HSE06-D3(BJ)//r2SCAN+rVV10 gives the reaction Ru(tmm)(CO)3 → Ru(tmm)(CO)2* + CO (Ru(tmm)(CO)3 = tricarbonyl(trimethylenemethane)ruthenium) on Si-H/NH-terminated β-Si$_{3}$N$_{4}$(0001) (6.0 and 6.0 nm⁻², respectively) (1.50 nm² cell) (remark: r2SCAN+rVV10 missed its lab check on barriers; from a constrained structure, not a true saddle) a surface reaction barrier starting from the adsorbed state of 1.44 eV and a transition-state energy referenced to the reactants at infinite separation of 0.81 eV. HSE06-D3(BJ)//r2SCAN+rVV10 gives the reaction C7H8N* + H* → toluidine at a full inhibitor layer of p-toluidine (bound by toluidine + OH* → C7H8N* + H2O; 4.2 per nm²) on amorphous HfO$_{2}$ with 6.7 OH/nm² (1.19 nm² cell) (remark: r2SCAN+rVV10 missed its lab check on layers' densities and losses; one patch of a glass that a learned potential made) an activation barrier of 0.67 eV, a reaction energy to the adsorbed products of 0.33 eV, an E$_{rxn}$, separated final state of 1.51 eV and an E$_{des}$ of the gaseous product of 1.18 eV. transition-state theory on optB88-vdW//r2SCAN+rVV10 gives the reaction HfCl4 → HfCl3* + Cl* at a full inhibitor layer of butanethiol (bound by BuSH → C4H9S* + ½ H2; 6.1 per nm²) on bare (110) face of tungsten (1.48 nm² cell, gas at 10 Pa) (remark: not checked against measurements; from a constrained structure, not a true saddle; the final products' energy is unknown; the top may be a constrained point on the way into the layer; with estimated vibrations) a log10 of the net rate per site in s⁻¹ at 150 °C, for this reaction in the absence of competing ones of -44.9, a log10 of the net rate per site in s⁻¹ at 250 °C, for this reaction in the absence of competing ones of -36.5 and a log10 of the net rate per site in s⁻¹ at 350 °C, for this reaction in the absence of competing ones of -30.8. transition-state theory on optB88-vdW//r2SCAN+rVV10 predicts that Mo(CO)6 adsorbed on a full inhibitor layer of ethanethiol (bound by EtSH → C2H5S* + ½ H2; 5.0 per nm²), less one molecule per cell, on clean TiN (100) facet (1.78 nm² cell) (remark: not checked against measurements; with estimated vibrations) has an Arrhenius activation energy E$_{a}$,des for desorption of the intact molecule, T = 250 °C of 0.76 eV, a log10 of the rate coefficient for molecular desorption in s⁻¹ at 150 °C of 9.8, a log10 of the rate coefficient for molecular desorption in s⁻¹ at 250 °C of 11.6 and a log10 of the rate coefficient for molecular desorption in s⁻¹ at 350 °C of 12.7. r2SCAN+rVV10 gives (cyclopentadienyl)tris(dimethylamido)hafnium adsorbed on a full inhibitor layer of butyltrihydroxysilane (bound by Si(nBu)(OH)3 → SiC4H11O3* + ½ H2; 5.1 per nm²) on bare (0001) face of ruthenium (1.57 nm² cell) (remark: not checked against measurements) an energy of molecular adsorption, with negative values meaning bound of -0.71 eV. transition-state theory on optB88-vdW//r2SCAN+rVV10 gives the reaction O-H* + MoO2Cl2 → O-MoO2Cl* + HCl at a full inhibitor layer of (dimethylamino)dimethyl(3,3,3-trifluoropropyl)silane (bound by SiMe2(C2H4CF3)(NMe2) + H* → SiC5H10F3* + C2H7N; 2.1 per nm²), less one molecule per cell, on amorphous SiO$_{2}$ with 4.1 OH/nm² (1.45 nm² cell, gas at 10 Pa) (remark: not checked against measurements; one patch of a glass that a learned potential made; the slab has a lower form; with estimated vibrations) a log10 of the net rate per site in s⁻¹ at 250 °C, for this reaction in the absence of competing ones of -1.8, a log10 of the net rate per site in s⁻¹ at 400 °C, for this reaction in the absence of competing ones of -1.8 and a log10 of the net rate per site in s⁻¹ at 550 °C, for this reaction in the absence of competing ones of -1.7. transition-state theory on r2SCAN+rVV10 gives the reaction HfCl4 → HfCl4* (between the inhibitors) at a full inhibitor layer of butylphosphonic acid (bound by BuPO3H2 → PC4H10O3* + H*; 2.8 per nm²) on OH-covered wurtzite CoO(0001) (5.7 bridging OH/nm²) as a model for the native oxide on Co (1.40 nm² cell, gas at 10 Pa) (remark: not checked against measurements; from a constrained structure, not a true saddle; the top is only an upper limit; the top may be a constrained point on the way into the layer; with estimated vibrations) a log₁₀ of the Arrhenius prefactor for the surface reaction starting from the adsorbed state, in s⁻¹, at 250 °C of 13.1. HSE06-D3(BJ)//r2SCAN+rVV10 predicts that the reaction Ge-H* + SiHCl3 → Ge-Cl* + SiH2Cl2 on Ge(100)-(2×1) with two H per dimer, one on each dimer atom (1.28 nm² cell) (remark: not checked against measurements) has an energy of the adsorbed products relative to the separated reactants of -0.27 eV, a net reaction energy with reactants and products at infinite separation of 0.10 eV and an E$_{des}$ of the gaseous product of 0.36 eV. rev-vdW-DF2//r2SCAN+rVV10 gives an inhibitor layer of butanethiol (bound by BuSH + OH* → C4H9S* + H2O) on GaN(0001) slab in which three of every four top gallium atoms carry OH and the fourth carries H$_{2}$O (1.05 nm² cell) (remark: r2SCAN+rVV10 missed its lab check on layers' densities and losses; another form might fill its gaps; the slab has a lower form; this layer may not form) a full-layer coverage, until sites run out or further molecules gain over 0.6 eV less than the first of 2.9 molecules per nm². r2SCAN+rVV10 predicts that the reaction Ru(tmm)(CO)3 → C7H5O3Ru* + H* (by C-H scission; Ru(tmm)(CO)3 = tricarbonyl(trimethylenemethane)ruthenium) on clean NiAl (110) facet (0.92 nm² cell) has a Bader partial charge on the reacting Ni atom in the transition-state structure of -1.12 e, a Bader partial charge on the reacting Al atom in the transition-state structure of 1.92 e, a Bader partial charge on the reacting C atom in the transition-state structure of -0.72 e and a Bader partial charge on the reacting H atom in the transition-state structure of -0.10 e. rev-vdW-DF2//r2SCAN+rVV10 gives the reaction O-H* + WOCl4 → O-WOCl3* + HCl at a full inhibitor layer of aniline (bound by aniline + OH* → C6H6N* + H2O; 4.5 per nm²) on amorphous Al$_{2}$O$_{3}$ with 7.2 OH/nm² (1.11 nm² cell) (remark: not checked against measurements; from a constrained structure, not a true saddle; its electronic state is in doubt; one patch of a glass that a learned potential made; the slab has a lower form) a transition-state energy referenced to the reactants at infinite separation of 3.83 eV, a surface reaction barrier starting from the adsorbed state of 4.30 eV and a ΔE$_{TS}$ = E$_{TS}$(with inhibitor) − E$_{TS}$(without inhibitor), best site on each surface of 4.91 eV. r2SCAN+rVV10 predicts that HfCl4 adsorbed on a full inhibitor layer of butyltrihydroxysilane (bound by Si(nBu)(OH)3 → SiC4H11O3* + ½ H2; 5.4 per nm²) on bare (111) face of copper (1.48 nm² cell) (remark: the reference layer relaxed to a lower form) has a shortest Hf–H distance between the molecule and an inhibitor (Hf in the molecule, H in the inhibitor) of 3.16 Å, a vertical distance of the precursor's Hf above the undisturbed layer's highest heavy atom of 3.1 Å and a net molecular charge in the adsorbed state (Bader partitioning) of 0.01 e. r2SCAN+rVV10 gives the reaction O-H* + RuCp2 → O-Ru(C5H5)* + CpH (RuCp2 = bis(cyclopentadienyl)ruthenium) on hydroxylated rutile SnO$_{2}$(110) (4.7 terminal and 4.7 bridging OH per nm²) (1.29 nm² cell) (remark: this method missed its lab check on barriers; other bonds change too; sensitive to the slab's thickness) a transition-state energy referenced to the reactants at infinite separation of 1.01 eV. transition-state theory on HSE06-D3(BJ)//r2SCAN+rVV10 gives the reaction Si-H* + MoO2Cl2 → Si-MoO2Cl* + HCl (with one of its O inserted into a bond of the surface) on Si(100)-(2×1) with two H per dimer, one on each dimer atom (1.18 nm² cell, gas at 10 Pa) (remark: r2SCAN+rVV10 missed its lab check on sticking probabilities; a lower, reacted state exists; a spin crossing wasn't calculated; a structure isn't fully relaxed; other bonds change too; the saddle may be that of another motion; with estimated vibrations) an Arrhenius E$_{a}$ of the reaction from the adsorbed state at 250 °C of 1.06 eV, a log k (base 10, k in s⁻¹) for the surface reaction from the adsorbed state at 250 °C of 2.7, a log10(k_−1/s⁻¹) for the reverse step at 250 °C of 4.2 and a log10 of the reaction probability at 250 °C of -8.7. r2SCAN+rVV10 gives bis(ethylcyclopentadienyl)ruthenium adsorbed on a full inhibitor layer of aniline (bound by aniline → aniline*; 1.3 per nm²), less one molecule per cell, on bare (111) face of iridium (1.59 nm² cell) a shortest H–Ir distance between the molecule and the surface (H in the molecule, Ir in the surface) of 2.57 Å, a vertical distance of the precursor's Ru above the undisturbed layer's highest heavy atom of 2.7 Å and a net molecular charge in the adsorbed state (Bader partitioning) of -0.02 e. transition-state theory on rev-vdW-DF2//r2SCAN+rVV10 gives Mo(C6H6)2 adsorbed on amorphous TiO$_{2}$ with 4.1 OH/nm² (1.46 nm² cell, gas at 10 Pa) (remark: not checked against measurements; a structure isn't fully relaxed; an electron probably moves on adsorption; one patch of a glass that a learned potential made; the adsorbed molecule is an ion) a log₁₀ of the equilibrium fractional surface coverage of the undissociated molecule at 250 °C, reactions excluded of -2.2.